DFT results

formula  symmetry  system  theory  remark  result
F6 Fe1 Mg1  P-1  -  r2SCAN+U  -  mean onsite force constant of the magnesium atoms 166 N/m; mean onsite force constant of the iron atoms 537 N/m; mean onsite force constant of the fluorine atoms 129 N/m
alpha-BaZn2As2  Pnma  -  r²SCAN  -  binding energy Eb of the Frohlich hole polaron 12 meV; large-polaron binding energy for electrons 13 meV
MgTa2O6 (magnesium tantalate)  Pbcn  -  r²SCAN  -  formation energy per atom -3.14 eV/atom
Ba1 Sn2 Zn2  P4/nmm  -  r²SCAN  -  orientation-averaged linear expansion coefficient α(300 K) 18.1 ×10⁻⁶ K⁻¹; αL (full QHA, 300 K) 19.9 ×10⁻⁶ K⁻¹; electronic component αe of the coefficient of thermal expansion 0.1 ×10⁻⁶ K⁻¹; thermodynamic Gruneisen parameter (300 K) 1.69; isochoric temperature derivative of pressure at 300 K 2.7 MPa/K; zero-point volume expansion 0.43 % of volume
Ba2SrBi2  Cmc21  holes  r2SCAN + spin-orbit coupling  The undoped crystal's own electrons and holes change the coefficient by 10 μV/K or more up to 10¹⁹ per cm³ at 900 K, and the second set's often at heavier doping and lower temperature too. Those values hang on the gap, and on giving electrons and holes the same relaxation time. r2SCAN usually makes a gap too narrow. HSE06 gives these bands a gap of 0.88 eV  300 K Seebeck coefficient when doped to 1e+18 carriers per cubic centimeter 473 μV/K; 300 K Seebeck coefficient when doped to 1e+19 carriers per cubic centimeter 278 μV/K; 300 K Seebeck coefficient when doped to 1e+20 carriers per cubic centimeter 103 μV/K; 300 K Seebeck coefficient when doped to 1e+21 carriers per cubic centimeter 29 μV/K
ordered MgSe0.75S0.25  Pmn21  -  r²SCAN  -  powder d_eff 1.12 pm/V; largest second-harmonic generation d coefficient for all-parallel polarisations 1.29 pm/V; Miller coefficient 0.036 pm/V
ordered LiTa0.75Nb0.25O3  R3  -  r²SCAN  -  rms displacement of Li along c at 298 K 0.135 angstrom; rms vibrational amplitude of lithium in a direction perpendicular to c at 298 K 0.112 angstrom; rms displacement of Ta along c at 298 K 0.054 angstrom; rms vibrational amplitude of tantalum in a direction perpendicular to c at 298 K 0.058 angstrom; rms displacement of Nb along c at 298 K 0.056 angstrom; rms vibrational amplitude of niobium in a direction perpendicular to c at 298 K 0.060 angstrom
beta-zirconium oxyphosphate  -  -  r²SCAN  -  √⟨u_a²⟩ of Zr at 298 K 0.062 angstrom; u_rms(Zr) along b at 298 K 0.055 angstrom; rms displacement of Zr along c at 298 K 0.060 angstrom; √⟨u_a²⟩ of P at 298 K 0.065 angstrom; u_rms(P) along b at 298 K 0.058 angstrom; rms displacement of P along c at 298 K 0.056 angstrom
MgF2 (magnesium fluoride)  Pbcn  -  r²SCAN  -  highest LO frequency of the IR-active modes 625 cm⁻¹
CeBS3 (cerium thioborate)  Pna21  -  r²SCAN  -  E_hull 0.0 meV/atom; cohesion energy 5.29 eV/atom; calculated density 3.95 g/cm³
Be1 Se4 Zn3  I-42m  holes  HSE06 + spin-orbit coupling  -  600 K Seebeck coefficient when doped to 1e+18 carriers per cubic centimeter 600 μV/K; 600 K Seebeck coefficient when doped to 1e+19 carriers per cubic centimeter 403 μV/K; 600 K Seebeck coefficient when doped to 1e+20 carriers per cubic centimeter 217 μV/K; 600 K Seebeck coefficient when doped to 1e+21 carriers per cubic centimeter 86 μV/K
PbSb2O6-type manganese antimonate  -  -  r2SCAN+U  -  vib. free energy (50 K) 72 meV/atom; vib. free energy (100 K) 70 meV/atom; vib. free energy (200 K) 62 meV/atom; vib. free energy (298 K) 47 meV/atom; vib. free energy (600 K) -33 meV/atom; vib. free energy (1000 K) -195 meV/atom
In2S5  Cc  -  r2SCAN+rVV10  without LO-TO splitting  top zone-centre optical mode 468 cm⁻¹
CuCoSnS4  Imma  -  r²SCAN  -  highest LO frequency of the IR-active modes 401 cm⁻¹
ZnInAlTe2Se2  P1  -  r2SCAN and r2SCAN+rVV10  -  highest linear electro-optical (Pockels) coefficient 6.01 pm/V; largest EO figure of merit n³r 117 pm/V; maximum electro-optic figure of merit n³r/ε (ε along the field) 11.2 pm/V
α-tin monoselenide  -  -  HSE06 + spin-orbit coupling  -  intrinsic σ/τ along the a axis at 600 K 0.00023 ×10¹⁸ per Ω m s; intrinsic σ/τ along the a axis at 900 K 0.016 ×10¹⁸ per Ω m s; σb/τ (undoped, 600 K) 0.00053 ×10¹⁸ per Ω m s; σb/τ (undoped, 900 K) 0.025 ×10¹⁸ per Ω m s; undoped conductivity σ along lattice vector c divided by scattering time τ at 600 K 0.00049 ×10¹⁸ per Ω m s; undoped conductivity σ along lattice vector c divided by scattering time τ at 900 K 0.022 ×10¹⁸ per Ω m s
In2S (indium(I) sulfide)  P31m  holes  HSE06 + spin-orbit coupling  -  900 K Seebeck coefficient when doped to 1e+18 carriers per cubic centimeter 56 μV/K; 900 K Seebeck coefficient when doped to 1e+19 carriers per cubic centimeter 57 μV/K; 900 K Seebeck coefficient when doped to 1e+20 carriers per cubic centimeter 70 μV/K; 900 K Seebeck coefficient when doped to 1e+21 carriers per cubic centimeter 75 μV/K
Cs1 F4 I1 O1  Pnma  electrons  HSE06 + spin-orbit coupling  The electrons are so heavy that they may hop rather than move in bands, which the calculation assumes  300 K Seebeck coefficient when doped to 1e+18 carriers per cubic centimeter -711 μV/K; 300 K Seebeck coefficient when doped to 1e+19 carriers per cubic centimeter -512 μV/K; 300 K Seebeck coefficient when doped to 1e+20 carriers per cubic centimeter -314 μV/K; 300 K Seebeck coefficient when doped to 1e+21 carriers per cubic centimeter -120 μV/K
Pb2SmAl3O8  Pn-3m  -  r²SCAN  -  ion-clamped dielectric constant 3.64; ε_ion 10.9; optical refractive index 1.91; birefringence Δn 0.000; reflectance R (hν < Eg) 0.098; electronic polarizability 24.0 Å³ per formula unit
B1 Ge3 Nb5  P63/mcm  -  r²SCAN  -  superconducting gap parameter Δ 0.37 meV; relative width of the superconducting gap distribution 29 %; London penetration length 69 nm; ξ 140 nm; phonon-enhanced Sommerfeld coefficient 17 mJ/(K² mol of formula units); spin-summed density of states at the Fermi energy 0.51 per eV per atom
SmMg2H7  P41212  -  r²SCAN  -  mean onsite force constant of the samarium atoms 149 N/m; mean onsite force constant of the magnesium atoms 110 N/m; mean onsite force constant of the hydrogen atoms 62 N/m
Mg2Pt  I4/mcm  -  PBEsol + spin-orbit coupling  -  electron-phonon interaction constant λel-ph 0.18; partial λ of the lowest three phonon branches relative to λ_tot 28 %; SC transition temperature (Tc) 0.00 K; anisotropic superconducting transition temperature 0.00 K; phonon-enhanced Sommerfeld coefficient 2.6 mJ/(K² mol of formula units); spin-summed density of states at the Fermi energy 0.31 per eV per atom
BaPt  P63/mmc  -  r²SCAN  -  vib. free energy (50 K) 12 meV/atom; vib. free energy (100 K) 3 meV/atom; vib. free energy (200 K) -33 meV/atom; vib. free energy (298 K) -80 meV/atom; vib. free energy (600 K) -271 meV/atom; vib. free energy (1000 K) -583 meV/atom
BaZnSiO4  P63  -  r²SCAN  has imaginary modes  largest imaginary phonon frequency -21 cm⁻¹; phonon cut-off frequency ν_max 992 cm⁻¹; frequency of the highest longitudinal optical (LO) mode at the Γ point 989 cm⁻¹